Computed values

Within DFT-r2SCAN, CuFeAlS₄ [P4₁22, no. 91] is found to have a Cu 3d partial density of states at the Fermi level per eV per Cu atom of 0.047, a Fe 3d partial density of states at the Fermi level per eV per Fe atom of 0.33, an Al 3p partial density of states at the Fermi level per eV per Al atom of 0.005 and a S 3p partial density of states at the Fermi level per eV per S atom of 0.046. CrV₂S₄ [C2/m, no. 12] was studied in DFT-r2SCAN, where its Cr 3d partial density of states at the Fermi level per eV per Cr atom equals 0.037, its V 3d partial density of states at the Fermi level per eV per V atom equals 0.053 and its S 3p partial density of states at the Fermi level per eV per S atom equals 0.009. Within DFT-r2SCAN, Hf₄RhN₂ [Cmcm, no. 63] is found to have a Hf 5d partial density of states at the Fermi level per eV per Hf atom of 0.45, a Rh 4d partial density of states at the Fermi level per eV per Rh atom of 0.49 and a N 2p partial density of states at the Fermi level per eV per N atom of 0.069. Within r2SCAN+rVV10, Li₂CePaTe₄ [P2/m, no. 10] is found to have a Ce 5d partial density of states at the Fermi level per eV per Ce atom of 0.38, a Ce 4f partial density of states at the Fermi level per eV per Ce atom of 0.20, a Pa 6d partial density of states at the Fermi level per eV per Pa atom of 0.40, a Pa 5f partial density of states at the Fermi level per eV per Pa atom of 1.69, a Te 5s partial density of states at the Fermi level per eV per Te atom of 0.004 and a Te 5p partial density of states at the Fermi level per eV per Te atom of 0.045. La₆SbS₅ [C2/m, no. 12] was studied in r2SCAN+rVV10, where its La 5d partial density of states at the Fermi level per eV per La atom equals 0.69, its La 4f partial density of states at the Fermi level per eV per La atom equals 0.16, its Sb 5s partial density of states at the Fermi level per eV per Sb atom equals 0.002, its Sb 5p partial density of states at the Fermi level per eV per Sb atom equals 0.13 and its S 3p partial density of states at the Fermi level per eV per S atom equals 0.053. Within DFT-r2SCAN, Li₂Lu₃Ge₃ [Cmcm, no. 63] is found to have a Lu 5d partial density of states at the Fermi level per eV per Lu atom of 0.38, a Lu 4f partial density of states at the Fermi level per eV per Lu atom of 0.001, a Ge 4s partial density of states at the Fermi level per eV per Ge atom of 0.011 and a Ge 4p partial density of states at the Fermi level per eV per Ge atom of 0.19. Within DFT-r2SCAN, rock-salt RuH is found to have a Ru 4d partial density of states at the Fermi level per eV per Ru atom of 1.04 and a H 1s partial density of states at the Fermi level per eV per H atom of 0.014. Within DFT-r2SCAN, Sc₆Rh₅Al₇ [P6₃/mcm, no. 193] is found to have a Sc 3d partial density of states at the Fermi level per eV per Sc atom of 0.67, a Rh 4d partial density of states at the Fermi level per eV per Rh atom of 0.25 and an Al 3p partial density of states at the Fermi level per eV per Al atom of 0.38. Within DFT-r2SCAN, LaNi₆Sn₆ [Immm, no. 71] is found to have a La 5d partial density of states at the Fermi level per eV per La atom of 0.59, a La 4f partial density of states at the Fermi level per eV per La atom of 0.047, a Ni 3d partial density of states at the Fermi level per eV per Ni atom of 0.60, a Sn 5s partial density of states at the Fermi level per eV per Sn atom of 0.043 and a Sn 5p partial density of states at the Fermi level per eV per Sn atom of 0.24. ZrNi2Au [I-4m2] was studied in DFT-r2SCAN, where its Zr 4d partial density of states at the Fermi level per eV per Zr atom equals 0.39, its Ni 3d partial density of states at the Fermi level per eV per Ni atom equals 0.21 and its Au 5d partial density of states at the Fermi level per eV per Au atom equals 0.033. FeCu3 [P-6m2] was studied in DFT-r2SCAN, where its Fe 3d partial density of states at the Fermi level per eV per Fe atom equals 0.67 and its Cu 3d partial density of states at the Fermi level per eV per Cu atom equals 0.10. CoPd₃ [P4/mmm, no. 123] was studied in DFT-r2SCAN, where its Co 3d partial density of states at the Fermi level per eV per Co atom equals 1.65 and its Pd 4d partial density of states at the Fermi level per eV per Pd atom equals 0.53.